{"formula": "Ca2MnV2O8", "sg": "C2/m, No. 12", "xc": "DFT-r2SCAN", "net magnetic moment μ [Bohr magnetons per atom]": 0.38}
{"formula": "CoNi2", "sg": "C2/c", "case": "(110) surface, 10.6 Å film", "xc": "DFT-HSE06", "net magnetic moment μ [Bohr magnetons per atom]": 1.21}
{"formula": "FeGaGe (010)", "sg": "Fddd, No. 70", "case": "8.5 Å film", "xc": "DFT-HSE06", "net magnetic moment μ [Bohr magnetons per atom]": 0.84}
{"formula": "Co5Ge3", "sg": "P6_3/mcm, No. 193", "xc": "DFT-HSE06", "net magnetic moment μ [Bohr magnetons per atom]": 0.87}
{"formula": "SmTl3 (111)", "sg": "Pm-3m, No. 221", "case": "8.2 Å film", "xc": "DFT-PBEsol", "net magnetic moment μ [Bohr magnetons per atom]": 1.52}
{"formula": "Ba3IrO7", "sg": "P4/mbm", "case": "(100) surface, 7.8 Å film", "xc": "HISS", "net magnetic moment μ [Bohr magnetons per atom]": 0.09}
{"formula": "Fe2Pt3", "sg": "Fdd2, No. 43", "xc": "DFT-r2SCAN", "net magnetic moment μ [Bohr magnetons per atom]": 1.55}
{"formula": "Mn2Au10AlIn", "sg": "I4/mmm, No. 139", "xc": "DFT-PBEsol", "net magnetic moment μ [Bohr magnetons per atom]": 0.61}
{"formula": "SmRuGe (100)", "sg": "P4/nmm, No. 129", "case": "6.4 Å film", "xc": "DFT-PBEsol", "net magnetic moment μ [Bohr magnetons per atom]": 1.86}
{"formula": "Sc3RhCo2 (101)", "sg": "P4/mmm, No. 123", "case": "5.9 Å film", "xc": "DFT-PBEsol", "net magnetic moment μ [Bohr magnetons per atom]": 0.09}
{"formula": "EuFCl (100)", "sg": "P4/nmm, No. 129", "case": "6.0 Å film", "xc": "DFT-HSE06", "net magnetic moment μ [Bohr magnetons per atom]": 2.33}
{"formula": "Rb4IrO4 (010)", "sg": "C2/m, No. 12", "case": "12.9 Å film", "xc": "DFT (LDA)", "net magnetic moment μ [Bohr magnetons per atom]": 0.32}
{"formula": "PdNi4", "case": "(110) film, about 9 Å thick ({100} on the underlying cubic axes), with Fe for the outermost Pd", "xc": "DFT-r2SCAN", "net magnetic moment μ [Bohr magnetons per atom]": 0.86}
{"formula": "MnFe3PtPd", "case": "film with its surfaces parallel to the (110) planes, about 8 Å thick (on the ordered crystal's own axes), with Ni for the outermost Mn", "xc": "HSE12", "net magnetic moment μ [Bohr magnetons per atom]": 2.15}
{"formula": "Mn2Pd6Ag", "sg": "C2/m", "case": "(001) surface, 7.8 Å film", "xc": "r²SCAN+rVV10", "remark": "not the ground state", "net magnetic moment μ [Bohr magnetons per atom]": 1.09}
{"formula": "Co2PtNi2", "case": "film with its surfaces parallel to the (10-11) planes, about 9 Å thick (on the ordered crystal's own axes), with Fe for the outermost Co", "xc": "DFT-r2SCAN", "net magnetic moment μ [Bohr magnetons per atom]": 1.25}